DFT results

crystal  system  theory  remark  result
H loss from cyclo[C(CH₂CH₃)(O)CHCCHCH]* to the surface, giving cyclo[C(CH₂CH₃)(O)CHCCCH]* + H*, on Ir(100)  -  r2SCAN+rVV10//rev-vdW-DF2  the same calculation in rev-vdW-DF2 missed its lab check  Ea from the adsorbed reactant 0.49 eV
the reaction SiH2Cl2* → SiHCl2* + H* on Ni-terminated δ-Ni2Si(100) (axes b < a < c) precovered with 2.9 CH2CHCH2 per nm²  1.05 nm² cell  r2SCAN+rVV10//rev-vdW-DF2  the same calculation in rev-vdW-DF2 missed its lab check on clean surfaces' barriers; the layer rearranges into a higher form than its reference, and a lower one may exist  Ea from the adsorbed reactant 0.05 eV; reverse barrier referenced to the products adsorbed separately 0.04 eV; TS energy vs. gas-phase reactant -1.51 eV; difference in gas-referenced transition-state energy between the covered and clean surfaces (covered − clean) 0.57 eV
reaction Co(iPr-dad)2* → Co(CH3CH(CH3)NCHCNCH(CH3)CH3)(iPr-dad)* + H* on Si-terminated CoSi2(111) precovered with 5.4 Cl per nm²  1.49 nm² cell, iPr-dad: 1,4-diisopropyl-1,4-diazabutadiene  r2SCAN+rVV10//rev-vdW-DF2  the same calculation in rev-vdW-DF2 missed its lab check on clean surfaces' barriers; the barrier may be too high, as the path starts above the reactants' lowest state  Ea from the adsorbed reactant 0.77 eV; difference in gas-referenced transition-state energy between the covered and clean surfaces (covered − clean) -0.11 eV
the reaction Rh(acac)(cod)* → Rh(CH3C(O)CHC(CH2)O)(cod)* + H* on Rh(211) precovered with 7.9 O per nm²  1.78 nm² cell, acac: acetylacetonate, cod: 1,5-cyclooctadiene  RPBE//rev-vdW-DF2  the surface itself rearranges; the reactant is unbound in this method, so this means little  Ea from the adsorbed reactant 1.65 eV
bond cleavage in CH₃OH* yielding CH₃O* and H* on the (110) facet of Mo after preadsorption of 2.3 C5H4Et per nm²  slab area 1.75 × 10⁻¹⁴ cm² per cell  RPBE//rev-vdW-DF2  the reactant is unbound in this method, so this means little  Ea from the adsorbed reactant 0.79 eV
the reaction RuCl(CO)* → Ru(CO)* + Cl* on Al/Ru-terminated RuAl(110)  -  optB88-vdW//rev-vdW-DF2  the same calculation in rev-vdW-DF2 missed its lab check  Ea from the adsorbed reactant 0.48 eV
reaction Zr(CH3O)(MeCp)(CH3)* → Zr(MeCp)(CH3)* + CH3O* on Si-terminated ZrSi2(021) (axes c < a < b)  -  rev-vdW-DF2  this method missed its lab check  Ea from the adsorbed reactant 0.74 eV
N₂O(a) → N₂(a) + O(a) on Ru(0001) precovered with 1.3 2,3-dimethylbutadiene/nm²  1.59 nm² cell, dmbd: 2,3-dimethylbutadiene  optB88-vdW//rev-vdW-DF2  the same calculation in rev-vdW-DF2 missed its lab check on clean surfaces' barriers  Ea from the adsorbed reactant 0.05 eV; reverse barrier referenced to the products adsorbed separately 3.02 eV; TS energy vs. gas-phase reactant -1.23 eV
reaction Rh(CH2CHCH2)(CO)2* → Rh(CO)2* + CH2CHCH2* on Si-terminated MnP-type RhSi(011) (axes b < a < c) precovered with 3.8 N(CH3)2 per nm²  slab area 1.58 × 10⁻¹⁴ cm² per cell  RPBE//rev-vdW-DF2  the saddle is mainly another motion than the bond's breaking; the reactant is unbound in this method, so this means little  Ea from the adsorbed reactant 0.33 eV
decomposition of SiClF₃* into SiClF₂* and F* over the Mo/Si-terminated (110) facet of MoSi₂ in its tetragonal phase  -  rev-vdW-DF2  this method missed its lab check; DFT didn't follow the whole path  Ea from the adsorbed reactant 0.54 eV; TS energy vs. gas-phase reactant 0.08 eV
H transfer from adsorbed SiHCH₂CHCH₂ to the Ni/Si-terminated NiSi(010) surface (unit cell with b < a < c) to give SiCH₂CHCH₂* and H*  -  RPBE//rev-vdW-DF2  -  Ea from the adsorbed reactant 0.64 eV
the reaction Al(Me-amd)I* → Al(Me-amd)* + I* on Al/Cu-terminated θ-CuAl2(101)  Me-amd: N,N'-dimethylacetamidinate  optB88-vdW//rev-vdW-DF2  the same calculation in rev-vdW-DF2 missed its lab check  Ea from the adsorbed reactant 0.25 eV
the reaction Ti(CH3NCH2)(N(CH3)2)2(Cp)* → Ti(N(CH3)2)2(Cp)* + CH3NCH2* on Si/Ti-terminated C54-TiSi2(131) (axes a < b < c)  -  RPBE//rev-vdW-DF2  a bond is so stretched that an adsorbate may be little more than its pieces; the barrier may be too low, as DFT didn't follow the whole path; an earlier saddle may be higher  Ea from the adsorbed reactant 0.37 eV
Ni(NO)(a) → Ni(a) + NO(a) on the Ni₂Al₃(101̄1) surface terminated by Al  -  optB88-vdW//rev-vdW-DF2  the same calculation in rev-vdW-DF2 missed its lab check; a ligand is bound by another atom than usual  Ea from the adsorbed reactant 0.22 eV
reaction Hf(N(CH3)2)2(NH2)(Cp)* → Hf(HN(CH3)2)(N(CH3)2)Cp(NH)* on Hf/N-terminated HfN(100)  -  rev-vdW-DF2  this method missed its lab check; a much lower path may exist  Ea from the adsorbed reactant 1.75 eV
SiI₂N(CH₃)₂* → N(CH₃)₂* + SiI₂* on the Sc/Si-terminated ScSi(010) surface (lattice parameters c < a < b)  -  r2SCAN+rVV10//rev-vdW-DF2  the same calculation in rev-vdW-DF2 missed its lab check; a reactant or product has no intact minimum; further bonds break past the saddle  Ea from the adsorbed reactant 0.83 eV
AlCpCl2(ads) → AlCl₂(ads) + C5H5(ads) on Al/Ir-terminated IrAl (110)  -  rev-vdW-DF2  this method missed its lab check; an adsorbate's ring lies on the surface, and has nearly left its metal  Ea from the adsorbed reactant 0.90 eV
SiH₂I₂(a) → SiHI₂(a) + H(a) on Si-terminated t-WSi₂(112) predosed to a coverage of 5.6 I atoms/nm²  slab area 1.24 × 10⁻¹⁴ cm² per cell  optB88-vdW//rev-vdW-DF2  the same calculation in rev-vdW-DF2 missed its lab check on clean surfaces' barriers; the surface itself rearranges; the layer has a lower arrangement that the search missed; the barrier may be too high, as the path starts above the reactants' lowest state; the layer rearranges into a higher form than its reference, and a lower one may exist; may include a further rebuilding of the surface; a lower path, on which other bonds change too, may exist  Ea from the adsorbed reactant 2.45 eV
the reaction CH3CH2CH2CH3* → CH3CH2CH2CH2* + H* on Al/Cu-terminated η2-CuAl(001) (axes b < c < a)  -  RPBE//rev-vdW-DF2  the reactant is unbound in this method, so this means little  Ea from the adsorbed reactant 1.60 eV
the reaction SiH3CH3* → SiH2CH3* + H* on Co/Si-terminated CoSi(100) precovered with 8.5 Cl per nm²  1.17 nm² cell  RPBE//rev-vdW-DF2  the surface itself rearranges; the reactant is unbound in this method, so this means little  Ea from the adsorbed reactant 1.87 eV
Mo(N(CH₃)₂)4(NH₂)* → Mo(N(CH₃)₂)4* + NH₂* on Mo/N-terminated β-Mo₂N(001)  -  r2SCAN+rVV10//rev-vdW-DF2  the same calculation in rev-vdW-DF2 missed its lab check; may include the slab's own magnetism  Ea from the adsorbed reactant 1.01 eV
*CH₃NC(CH₃)N → *CH₃NC(CH₂)N + *H on NiAl(100) (Al-terminated)  -  RPBE//rev-vdW-DF2  -  Ea from the adsorbed reactant 1.25 eV
the reaction Al(CH3)3* → Al(CH3)2* + CH3* on Al/Co-terminated CoAl(110) precovered with 6.6 Cl per nm²  0.91 nm² cell  optB88-vdW//rev-vdW-DF2  the same calculation in rev-vdW-DF2 missed its lab check on clean surfaces' barriers; the saddle has no imaginary mode on a rigid slab; the layer rearranges into a higher form than its reference, and a lower one may exist; DFT didn't follow the whole path  Ea from the adsorbed reactant 0.44 eV; reverse barrier referenced to the products adsorbed separately 0.95 eV
the reaction OH* → H* + O* on Al/Rh-terminated RhAl(110) precovered with 5.9 Al(CH3) per nm²  1.01 nm² cell  optB88-vdW//rev-vdW-DF2  the same calculation in rev-vdW-DF2 missed its lab check on clean surfaces' barriers; the surface itself rearranges; the layer rearranges into a higher form than its reference, and a lower one may exist; only an estimate, as no saddle converged  Ea from the adsorbed reactant 1.76 eV